Relaxed structures from a DFT study of interstitial Ni at the Ga core of the perfect 60° dislocation in GaAs (F-43m)

They can include metastable forms and reference structures, such as a clean host or a free molecule. Learned potentials proposed many of the starting structures, and made any amorphous part.

The defect in the dipole's cell (As288Ga288Ni, charge -2), relaxed in r2SCAN:
577
Lattice="18.9511 -19.7375 -0.8986 22.6495 19.7375 0.508 0 0 16.0337" pbc="T T T"
As 24.795 -0.429 -0.197
Ga 27.038 0.452 -0.178
As 23.013 -3.708 0.02
Ga 18.335 -2.88 0.003
Ga 25.319 -2.858 0.03
Ga 23.177 -6.168 0.146
As 16.099 -3.755 0.088
As 20.652 -16.858 0.203
Ga 23.027 -16.023 0.203
As 23.191 -13.555 0.235
As 25.608 -10.267 0.234
Ga 20.923 -9.453 0.223
As 20.871 -6.993 0.166
As 27.958 -6.904 0.214
Ga 16.265 -6.196 0.224
As 30.332 -3.4 0.201
Ga 16.115 -16.045 0.259
As 16.273 -13.588 0.323
Ga 25.554 -12.758 0.253
Ga 18.573 -12.745 0.263
As 18.62 -10.288 0.266
Ga 27.953 -9.42 0.276
Ga 30.297 -5.95 0.283
Ga 14.067 -9.485 0.385
As 14.011 -7.061 0.389
Ga 11.647 -3.021 0.416
As 11.141 -0.646 0.388
As 11.785 -10.293 0.51
Ga 32.876 -2.68 0.478
Ga 9.475 -6.372 0.62
As 40.464 -0.442 0.638
As 7.162 -7.049 0.724
As 9.473 -3.988 0.743
As 33.413 -0.258 0.726
Ga 35.853 0.437 0.685
Ga 30.314 0.754 0.797
As 36.461 2.858 0.83
Ga 5.173 -2.857 0.873
Ga 1.22 0.441 1.033
Ga 32.15 3.947 1.018
Ga 34.442 7.036 0.958
As 5.715 -0.439 1.069
Ga 8.139 0.331 1.067
As 8.824 2.746 1.139
As 32.135 6.345 1.059
Ga 29.812 10.279 1.165
As 29.894 3.186 1.306
Ga 11.358 3.457 1.269
As 11.315 6.009 1.254
Ga 13.652 6.933 1.333
Ga 27.542 7.11 1.256
As 13.657 9.454 1.28
As 27.51 9.524 1.266
Ga 16.006 10.274 1.349
As 16.069 12.758 1.346
Ga 25.332 13.59 1.341
Ga 25.438 3.741 1.438
As 18.405 6.152 1.416
As 25.304 6.192 1.369
Ga 20.714 6.98 1.414
As 20.67 9.443 1.38
Ga 22.976 10.281 1.356
As 23.029 12.738 1.378
Ga 18.43 13.557 1.389
As 18.634 16.017 1.439
As 25.507 16.043 1.415
As 16.25 2.836 1.472
As 23.198 2.861 1.527
Ga 18.555 3.685 1.505
Ga 21.006 16.861 1.453
As 14.446 -0.543 1.55
Ga 16.675 0.387 1.677
As 21.35 -0.439 1.768
Ga 23.608 0.419 1.766
As 28.311 -0.255 1.906
As 19.517 -3.717 2.03
Ga 21.793 -2.879 1.994
As 26.616 -3.622 2.073
Ga 14.933 -2.93 2.075
Ga 28.953 -2.668 2.137
As 17.206 -16.884 2.248
Ga 19.536 -16.024 2.215
Ga 22.038 -12.731 2.24
As 22.093 -10.265 2.229
Ga 24.423 -9.441 2.227
As 17.418 -7.015 2.229
As 24.392 -6.966 2.165
Ga 19.696 -6.171 2.162
Ga 26.718 -6.102 2.192
As 19.71 -13.564 2.259
Ga 15.175 -12.734 2.342
As 29.119 -10.307 2.297
Ga 17.48 -9.461 2.275
As 31.477 -6.868 2.311
As 15.198 -10.298 2.374
Ga 12.87 -6.268 2.412
Ga 33.86 -6.11 2.44
As 12.751 -3.855 2.4
Ga 10.637 -9.525 2.537
As 34.028 -3.635 2.468
Ga 36.462 -2.861 2.546
As 10.614 -7.125 2.597
As 37.025 -0.438 2.622
Ga 39.383 0.416 2.64
Ga 6.075 -6.21 2.755
Ga 8.464 -3.095 2.79
As 6.162 -3.777 2.852
Ga 32.282 0.744 2.862
Ga 35.455 3.779 2.852
As 35.54 6.206 2.94
As 2.283 -0.414 3.038
Ni 30.01 1.323 3.049
As 33.185 3.052 2.977
As 9.054 -0.728 3.093
Ga 4.657 0.437 3.073
As 5.208 2.866 3.104
Ga 7.654 3.625 3.138
Ga 30.99 7.11 3.087
As 30.964 9.516 3.145
Ga 28.703 3.997 3.245
As 7.761 6.117 3.163
Ga 10.14 6.902 3.237
As 12.668 2.708 3.313
As 28.684 6.392 3.254
Ga 12.488 10.34 3.262
Ga 26.391 10.311 3.295
As 26.425 12.747 3.333
Ga 13.148 0.236 3.433
Ga 14.988 3.64 3.432
As 14.878 6.127 3.361
As 21.879 6.159 3.427
Ga 17.209 6.967 3.406
Ga 24.16 7.007 3.378
As 17.181 9.444 3.364
As 24.11 9.458 3.356
Ga 19.512 10.263 3.384
As 19.575 12.729 3.394
Ga 21.904 13.564 3.393
Ga 24.437 16.89 3.436
As 19.76 2.857 3.537
As 26.563 2.94 3.464
Ga 22.036 3.701 3.516
As 22.104 16.022 3.452
As 17.893 -0.446 3.732
Ga 20.154 0.409 3.733
As 24.815 -0.405 3.809
Ga 27.054 0.52 3.82
As 23.018 -3.698 4.027
Ga 18.334 -2.881 4.013
Ga 25.323 -2.841 4.03
As 16.098 -3.757 4.098
As 20.648 -16.858 4.212
Ga 23.026 -16.023 4.212
As 23.191 -13.555 4.243
As 25.609 -10.266 4.241
Ga 20.925 -9.45 4.231
As 20.873 -6.989 4.174
As 27.964 -6.901 4.216
Ga 16.264 -6.198 4.233
Ga 23.18 -6.161 4.152
As 30.354 -3.393 4.199
Ga 16.118 -16.041 4.268
As 16.276 -13.585 4.33
Ga 25.554 -12.757 4.261
Ga 18.575 -12.743 4.271
As 18.622 -10.286 4.274
Ga 27.956 -9.418 4.281
Ga 30.306 -5.944 4.281
Ga 14.062 -9.488 4.393
As 14.009 -7.064 4.398
Ga 11.646 -3.022 4.425
As 11.141 -0.646 4.396
As 11.78 -10.298 4.518
Ga 32.933 -2.703 4.47
Ga 9.474 -6.374 4.63
As 33.636 -0.315 4.622
Ga 35.986 0.428 4.635
As 7.162 -7.054 4.735
As 40.439 -0.434 4.653
As 9.472 -3.99 4.752
As 36.47 2.863 4.833
Ga 5.175 -2.858 4.883
Ga 1.205 0.441 5.047
Ga 32.123 3.962 4.973
Ga 34.431 7.03 4.963
As 5.721 -0.441 5.077
Ga 8.143 0.331 5.075
As 8.825 2.746 5.147
As 29.892 3.075 5.103
As 32.118 6.352 5.07
Ga 29.813 10.273 5.177
Ga 30.435 0.662 5.299
Ga 11.358 3.457 5.278
As 11.316 6.009 5.262
Ga 13.652 6.933 5.34
Ga 27.554 7.092 5.295
As 13.657 9.454 5.286
As 27.514 9.51 5.292
As 18.405 6.15 5.426
As 25.303 6.2 5.388
Ga 20.713 6.979 5.426
As 20.67 9.441 5.391
Ga 16.004 10.278 5.357
Ga 22.975 10.279 5.369
As 23.03 12.736 5.389
As 16.066 12.764 5.353
Ga 18.426 13.56 5.399
Ga 25.333 13.589 5.354
As 25.509 16.041 5.425
As 16.25 2.835 5.482
As 23.193 2.861 5.544
Ga 18.555 3.684 5.516
Ga 25.424 3.753 5.453
As 18.628 16.023 5.45
Ga 21 16.866 5.464
As 14.443 -0.545 5.561
Ga 16.672 0.385 5.688
As 21.356 -0.439 5.781
As 28.292 -0.34 5.832
Ga 23.617 0.418 5.771
As 19.518 -3.717 6.039
Ga 21.795 -2.879 6.002
As 26.599 -3.656 6.075
Ga 14.93 -2.933 6.084
Ga 28.935 -2.734 6.122
Ga 19.534 -16.025 6.226
Ga 22.036 -12.733 6.248
As 22.09 -10.269 6.238
Ga 24.42 -9.449 6.234
As 17.417 -7.019 6.237
As 24.386 -6.976 6.172
Ga 19.695 -6.173 6.17
Ga 26.712 -6.126 6.196
As 17.203 -16.884 6.259
As 19.708 -13.565 6.268
Ga 15.165 -12.746 6.347
As 29.119 -10.307 6.304
Ga 17.475 -9.467 6.283
As 31.477 -6.872 6.314
As 15.192 -10.307 6.381
Ga 12.866 -6.274 6.42
As 12.749 -3.859 6.408
Ga 10.631 -9.536 6.546
Ga 33.859 -6.111 6.453
As 34.027 -3.632 6.494
As 10.61 -7.134 6.606
Ga 36.459 -2.857 6.561
Ga 32.502 0.658 6.598
As 36.997 -0.43 6.663
Ga 39.368 0.417 6.673
Ga 6.075 -6.212 6.765
Ga 8.462 -3.097 6.799
Ga 35.412 3.755 6.849
As 6.161 -3.779 6.863
As 33.125 3.03 6.949
As 35.526 6.187 6.942
As 2.291 -0.415 7.04
As 9.052 -0.729 7.103
Ga 4.662 0.437 7.077
As 5.21 2.867 7.112
Ga 7.655 3.625 7.145
Ga 30.984 7.091 7.102
Ga 28.769 3.803 7.181
As 7.762 6.118 7.17
As 28.721 6.243 7.242
Ga 10.14 6.902 7.244
As 30.957 9.498 7.158
As 12.666 2.707 7.322
Ga 12.488 10.337 7.268
Ga 26.393 10.307 7.312
As 26.424 12.744 7.346
Ga 13.143 0.234 7.441
Ga 14.986 3.639 7.442
As 14.877 6.125 7.37
As 21.88 6.158 7.44
Ga 17.207 6.966 7.414
Ga 24.16 7.006 7.396
As 17.181 9.441 7.37
As 24.11 9.458 7.371
Ga 19.511 10.262 7.392
As 19.575 12.727 7.4
Ga 21.904 13.563 7.4
Ga 24.439 16.891 7.443
As 26.577 2.897 7.457
Ga 22.039 3.7 7.533
As 22.106 16.021 7.456
As 19.761 2.857 7.551
As 17.894 -0.446 7.741
Ga 20.156 0.408 7.742
As 24.841 -0.43 7.814
Ga 27.081 0.488 7.77
As 23.016 -3.707 8.036
Ga 18.334 -2.882 8.021
Ga 25.326 -2.866 8.039
As 16.098 -3.758 8.106
As 20.654 -16.857 8.219
Ga 23.029 -16.023 8.22
As 25.608 -10.269 8.249
Ga 20.922 -9.453 8.239
As 20.871 -6.993 8.182
As 27.959 -6.912 8.225
Ga 16.262 -6.2 8.241
Ga 23.179 -6.169 8.161
As 30.336 -3.427 8.2
Ga 16.103 -16.045 8.271
As 16.267 -13.589 8.338
As 23.191 -13.556 8.251
Ga 25.554 -12.759 8.269
Ga 18.57 -12.746 8.279
As 18.619 -10.289 8.283
Ga 27.954 -9.426 8.29
Ga 30.303 -5.971 8.29
Ga 14.06 -9.493 8.4
As 14.008 -7.068 8.406
Ga 11.645 -3.025 8.433
As 11.138 -0.649 8.406
As 11.778 -10.306 8.526
Ga 32.882 -2.719 8.484
Ga 9.472 -6.379 8.637
As 33.462 -0.291 8.636
As 7.16 -7.062 8.743
As 40.471 -0.443 8.651
Ga 35.889 0.437 8.657
As 9.471 -3.994 8.76
As 36.439 2.863 8.837
Ga 5.173 -2.856 8.891
Ga 1.225 0.443 9.049
Ga 32.129 3.923 9.007
Ga 34.432 7.021 8.971
As 5.715 -0.439 9.088
Ga 8.139 0.331 9.085
As 32.125 6.324 9.077
As 8.823 2.746 9.155
As 29.889 3.091 9.218
Ga 29.812 10.264 9.186
Ga 11.356 3.456 9.286
As 11.314 6.008 9.27
Ga 13.65 6.932 9.349
Ga 27.583 7.026 9.272
As 13.656 9.452 9.294
As 27.527 9.461 9.284
As 18.403 6.152 9.436
As 25.318 6.175 9.39
Ga 20.712 6.98 9.436
As 20.668 9.443 9.4
Ga 16.004 10.271 9.364
Ga 22.973 10.281 9.379
As 23.027 12.739 9.399
As 16.07 12.753 9.357
Ga 18.429 13.555 9.405
Ga 25.331 13.592 9.363
As 25.506 16.044 9.435
As 16.249 2.836 9.491
As 23.218 2.855 9.549
Ga 18.554 3.685 9.526
Ga 25.463 3.726 9.472
As 18.637 16.016 9.453
Ga 21.008 16.861 9.47
As 14.441 -0.546 9.568
Ga 16.67 0.385 9.695
As 21.368 -0.44 9.784
As 28.283 -0.36 9.845
Ga 23.633 0.412 9.775
As 19.518 -3.718 10.047
Ga 21.795 -2.882 10.011
As 26.61 -3.652 10.09
Ga 14.93 -2.933 10.091
Ga 28.965 -2.763 10.148
Ga 30.294 0.881 10.118
Ga 19.534 -16.023 10.229
As 22.092 -10.267 10.246
Ga 24.422 -9.448 10.243
As 17.417 -7.018 10.245
As 24.389 -6.974 10.181
Ga 19.694 -6.173 10.178
Ga 26.718 -6.127 10.207
As 17.202 -16.882 10.258
As 19.709 -13.564 10.274
Ga 22.037 -12.732 10.255
As 29.118 -10.311 10.314
Ga 17.476 -9.465 10.292
As 31.476 -6.88 10.326
Ga 15.169 -12.741 10.359
As 15.193 -10.304 10.39
Ga 12.866 -6.275 10.428
As 12.749 -3.86 10.416
Ga 33.86 -6.126 10.451
As 34.034 -3.653 10.478
Ga 10.633 -9.537 10.555
As 10.611 -7.135 10.614
Ga 36.468 -2.866 10.561
As 37.029 -0.44 10.62
Ga 39.389 0.417 10.648
Ga 6.074 -6.214 10.77
Ga 8.463 -3.098 10.806
Ga 32.613 0.698 10.752
As 6.161 -3.78 10.868
Ga 35.442 3.771 10.873
As 33.154 3.069 11.002
As 35.531 6.198 10.958
As 9.053 -0.73 11.11
As 2.28 -0.411 11.058
Ga 4.656 0.438 11.091
As 5.208 2.866 11.121
Ga 30.994 7.084 11.112
Ga 7.654 3.624 11.154
As 7.76 6.116 11.18
As 30.962 9.494 11.165
As 12.665 2.707 11.33
Ga 28.801 3.852 11.298
As 28.721 6.272 11.278
Ga 10.139 6.899 11.254
Ga 12.488 10.332 11.279
Ga 26.4 10.291 11.299
As 26.427 12.732 11.343
Ga 13.144 0.235 11.45
Ga 14.985 3.64 11.449
As 14.876 6.127 11.379
As 21.886 6.154 11.443
Ga 17.206 6.968 11.424
Ga 24.17 6.995 11.397
As 17.178 9.445 11.382
As 24.115 9.448 11.372
Ga 19.508 10.265 11.402
As 19.572 12.73 11.412
Ga 21.9 13.567 11.41
As 26.61 2.896 11.485
Ga 22.049 3.696 11.536
As 22.102 16.025 11.47
Ga 24.435 16.895 11.453
As 19.768 2.857 11.554
As 17.895 -0.446 11.745
Ga 20.158 0.408 11.744
As 24.832 -0.432 11.827
Ga 27.072 0.476 11.818
As 23.016 -3.707 12.044
Ga 18.334 -2.882 12.029
As 16.098 -3.758 12.113
Ga 25.326 -2.868 12.054
As 20.645 -16.858 12.227
Ga 23.024 -16.024 12.228
Ga 20.924 -9.452 12.248
As 20.871 -6.992 12.19
As 27.96 -6.91 12.238
Ga 16.262 -6.2 12.25
Ga 23.179 -6.169 12.17
As 30.351 -3.421 12.224
Ga 16.121 -16.041 12.281
As 16.276 -13.586 12.346
As 23.189 -13.556 12.26
Ga 25.553 -12.76 12.278
Ga 18.576 -12.744 12.287
As 18.621 -10.287 12.291
As 25.607 -10.27 12.258
Ga 27.955 -9.426 12.299
Ga 30.306 -5.969 12.302
Ga 14.06 -9.493 12.41
As 14.008 -7.068 12.415
Ga 11.645 -3.024 12.441
As 11.139 -0.649 12.414
As 11.777 -10.306 12.537
Ga 32.923 -2.764 12.483
Ga 9.473 -6.376 12.645
As 33.685 -0.388 12.611
Ga 36.029 0.421 12.65
As 7.161 -7.058 12.749
As 40.426 -0.43 12.673
As 9.472 -3.992 12.768
As 36.469 2.862 12.849
Ga 5.175 -2.857 12.897
Ga 34.428 7.02 12.987
As 5.72 -0.44 13.094
Ga 8.142 0.331 13.092
Ga 1.197 0.443 13.065
Ga 32.095 3.923 13.057
As 32.118 6.324 13.096
As 8.825 2.747 13.164
Ga 29.814 10.268 13.19
As 29.884 3.034 13.32
Ga 11.357 3.457 13.295
As 11.315 6.009 13.28
Ga 27.567 7.064 13.29
As 13.655 9.454 13.306
As 27.52 9.488 13.292
As 18.405 6.151 13.44
As 25.317 6.174 13.399
Ga 13.651 6.933 13.359
Ga 20.714 6.978 13.439
As 20.67 9.441 13.404
Ga 16.002 10.279 13.376
Ga 22.976 10.278 13.379
As 23.03 12.736 13.402
As 16.062 12.766 13.374
Ga 18.423 13.562 13.417
Ga 25.333 13.589 13.36
As 25.508 16.041 13.437
As 16.25 2.836 13.496
Ga 18.555 3.684 13.529
Ga 25.471 3.721 13.491
As 18.625 16.026 13.471
Ga 20.997 16.869 13.481
As 14.444 -0.544 13.575
As 23.219 2.858 13.557
Ga 16.673 0.386 13.701
As 21.358 -0.441 13.788
Ga 23.619 0.415 13.784
As 28.271 -0.356 13.88
Ga 21.796 -2.881 14.02
As 19.518 -3.717 14.055
As 26.601 -3.657 14.102
Ga 14.931 -2.931 14.099
Ga 19.535 -16.025 14.241
As 24.385 -6.977 14.191
Ga 19.695 -6.172 14.187
Ga 26.711 -6.128 14.218
Ga 28.946 -2.744 14.156
As 17.202 -16.884 14.275
As 19.708 -13.566 14.285
Ga 22.036 -12.734 14.265
As 22.09 -10.269 14.255
As 29.118 -10.307 14.325
Ga 17.478 -9.464 14.301
Ga 24.42 -9.449 14.252
As 17.418 -7.017 14.254
As 31.473 -6.869 14.343
Ga 30.35 0.768 14.257
Ga 15.174 -12.74 14.367
As 15.196 -10.303 14.398
Ga 12.868 -6.27 14.437
As 12.75 -3.856 14.424
Ga 33.855 -6.109 14.477
As 34.019 -3.63 14.528
Ga 10.635 -9.529 14.564
As 10.613 -7.128 14.622
Ga 36.453 -2.855 14.582
Ga 32.706 0.63 14.589
As 36.975 -0.427 14.708
Ga 39.354 0.418 14.697
Ga 6.075 -6.21 14.777
Ga 8.464 -3.095 14.815
As 6.162 -3.777 14.877
Ga 35.446 3.768 14.882
As 33.173 3.028 14.998
As 35.538 6.197 14.965
As 9.053 -0.728 15.119
As 2.286 -0.415 15.056
Ga 4.658 0.437 15.093
As 5.208 2.867 15.128
Ga 30.986 7.103 15.122
Ga 7.654 3.625 15.162
As 7.761 6.118 15.188
As 30.963 9.509 15.174
As 12.667 2.708 15.338
Ga 28.78 3.911 15.306
As 28.702 6.322 15.292
Ga 10.139 6.901 15.263
Ga 12.487 10.339 15.29
Ga 26.39 10.314 15.304
As 14.878 6.127 15.387
As 21.881 6.158 15.449
Ga 17.208 6.967 15.43
Ga 24.163 7.004 15.399
As 17.181 9.444 15.388
As 24.111 9.456 15.377
Ga 19.512 10.263 15.407
As 19.575 12.728 15.416
As 26.424 12.749 15.35
Ga 21.904 13.564 15.414
Ga 13.147 0.236 15.458
As 26.612 2.893 15.505
Ga 14.988 3.64 15.457
Ga 22.04 3.698 15.538
As 22.105 16.022 15.472
Ga 24.438 16.889 15.457
As 19.762 2.857 15.559
As 17.895 -0.445 15.753
Ga 20.157 0.409 15.752
